Simulation summary

- amorphous Ga-Zn oxide (Ga:Zn = 5:1), Ga atom (bonded to 4 O at 1.80 to 1.90 Å), defect-free, quenched sample 8: HSE06 on r2SCAN geometries (remark: such values missed their lab check; a learned potential made the glass) quadrupole coupling C_Q of ⁷¹Ga -12.8 MHz
- amorphous mixed oxide of indium, gallium and zinc in the atomic proportions 2:3:1, Ga atom (bonded to 4 O at 1.81 to 1.90 Å), melt-quench model no. 8, without defects: HSE06 on r2SCAN geometries (remark: such values missed their lab check; a learned potential made the glass) quadrupole coupling C_Q of ⁷¹Ga -21.0 MHz
- amorphous Ga-Zn oxide (Ga:Zn = 1:1), Ga atom (bonded to 4 O; 3.69 Å from the defect) at an O vacancy holding one H (charge -1; as H on metal; the missing O was bonded to 2 Ga and 1 Zn; nearest metals Ga at 1.9 Å, Zn at 2.1 Å, Ga at 2.6 Å, Zn at 3.0 Å and Zn at 3.1 Å): r2SCAN (remark: such values missed their lab check; a learned potential made the glass; metals trap two of the electrons) quadrupole coupling C_Q of ⁷¹Ga -15.6 MHz, field-gradient asymmetry η 0.52
- glassy Ga2O3, Ga atom (bonded to 4 O; to 5 O without the defect; 2.05 Å from the defect) at an O vacancy (charge +2; the missing O was bonded to 3 Ga; nearest metals Ga at 1.6 Å, Ga at 2.1 Å, Ga at 2.2 Å, Ga at 3.1 Å and Ga at 3.3 Å): LAK on r2SCAN geometries (remark: such values missed their lab check; a learned potential made the glass; includes a lasting rearrangement of the glass) quadrupole coupling C_Q of ⁷¹Ga 32.9 MHz
- amorphous In-Ga-O with In:Ga = 1:5, Ga atom (bonded to 4 O; 3.92 Å from the defect) at an O vacancy with one H 3.2 Å away (charge -1; as H on metal; the missing O was bonded to 3 Ga; the metals nearest to the vacant site are Ga at 1.6 Å, In at 1.8 Å, Ga at 2.1 Å, Ga at 3.1 Å and Ga at 3.4 Å): HSE06 on r2SCAN geometries (remark: such values missed their lab check; a learned potential made the glass; metals trap two of the electrons, and in HSE06 such forms are almost never as stable as charge +1) quadrupole coupling C_Q of ⁷¹Ga 9.6 MHz
- amorphous In-Ga oxide (In:Ga = 1:2), Ga atom (bonded to 4 O; 2.70 Å from the defect) at interstitial H (charge +1; as a hydroxyl; nearest metals Ga at 2.3 Å, In at 2.6 Å, In at 2.6 Å, Ga at 2.7 Å and Ga at 2.7 Å): LAK on r2SCAN geometries (remark: such values missed their lab check; a learned potential made the glass) quadrupole coupling C_Q of ⁷¹Ga -14.1 MHz
- amorphous Ga-Zn-O with Ga:Zn = 2:1, Ga atom (bonded to 4 O; 3.73 Å from the defect) at an O vacancy with one H 3.6 Å away (charge -1; as H on metal; the missing O was bonded to 2 Ga and 1 Zn; the metals nearest to the vacant site are Ga at 1.5 Å, Ga at 1.6 Å, Zn at 2.1 Å, Ga at 3.2 Å and Ga at 3.2 Å): r2SCAN (remark: such values missed their lab check; a learned potential made the glass; metals trap two of the electrons; includes a lasting rearrangement of the glass) quadrupole coupling C_Q of ⁷¹Ga -14.6 MHz, field-gradient asymmetry η 0.89
- amorphous Ga-Zn-O with Ga:Zn = 1:2, Ga atom (bonded to 4 O; 3.13 Å from the defect) at interstitial H (charge -1; as H on metal; nearest metals Zn at 1.7 Å, Zn at 1.7 Å, Zn at 2.6 Å, Ga at 2.7 Å and Zn at 2.7 Å): r2SCAN (remark: such values missed their lab check; a learned potential made the glass; usually not the lowest form at this charge) quadrupole coupling C_Q of ⁷¹Ga 25.1 MHz, field-gradient asymmetry η 0.64
- amorphous InGaZnO4 (cooled at 270 K/ps), Ga atom (bonded to 4 O; 2.88 Å from the defect) at interstitial H (charge -1; as a hydroxyl; nearest metals In at 2.4 Å, In at 2.6 Å, Zn at 2.6 Å, Zn at 2.8 Å and Ga at 2.9 Å): r2SCAN (remark: such values missed their lab check; a learned potential made the glass; it may ionize in a larger cell; metals trap two of the electrons, and in HSE06 such forms are almost never as stable as charge +1; includes a lasting rearrangement of the glass) quadrupole coupling C_Q of ⁷¹Ga 16.5 MHz, field-gradient asymmetry η 0.77
- amorphous mixed oxide of indium, gallium and zinc in the atomic proportions 1:4:1, Ga atom (bonded to 6 O at 1.91 to 2.19 Å), melt-quench model no. 6, without defects: r2SCAN (remark: such values missed their lab check; a learned potential made the glass) quadrupole coupling C_Q of ⁷¹Ga 17.9 MHz, field-gradient asymmetry η 0.63
- amorphous mixed oxide of indium, gallium and zinc in the atomic proportions 1:3:6, Ga atom (bonded to 4 O; 3.24 Å from the defect) at an O vacancy holding one H (charge -1; as H on metal; the missing O was bonded to 1 Ga and 3 Zn; nearest metals Zn at 1.7 Å, Ga at 1.8 Å, Zn at 2.1 Å, Zn at 2.1 Å and Ga at 3.4 Å): HSE06 on r2SCAN geometries (remark: such values missed their lab check; a learned potential made the glass; it may ionize in a larger cell; metals trap two of the electrons, and in HSE06 such forms are almost never as stable as charge +1) quadrupole coupling C_Q of ⁷¹Ga 15.9 MHz
- amorphous In-Ga-O with In:Ga = 2:1, Ga atom (bonded to 4 O; 3.52 Å from the defect) at an O vacancy holding one H (charge +1; as H on metal; the missing O was bonded to 1 In and 2 Ga; nearest metals Ga at 1.9 Å, Ga at 2.5 Å, In at 2.6 Å, In at 2.9 Å and Ga at 3.6 Å): r2SCAN (remark: such values missed their lab check; a learned potential made the glass) quadrupole coupling C_Q of ⁷¹Ga 16.1 MHz, field-gradient asymmetry η 0.57
- amorphous In-Ga-Zn oxide (In:Ga:Zn = 2:1:2), Ga atom (bonded to 4 O; 3.36 Å from the defect) at an O vacancy (charge 0; the missing O was bonded to 2 Ga and 1 Zn; nearest metals Ga at 1.3 Å, Zn at 1.9 Å, Ga at 2.7 Å, Zn at 2.8 Å and In at 3.4 Å): HSE06 on r2SCAN geometries (remark: such values missed their lab check; a learned potential made the glass; includes a lasting rearrangement of the glass) quadrupole coupling C_Q of ⁷¹Ga -19.5 MHz